Simulation summary

With WC, we obtain for CaScMn2Ge2 (P-3m1, trigonal) (spin-parallel state) a calculated energy band gap of 0.00 eV.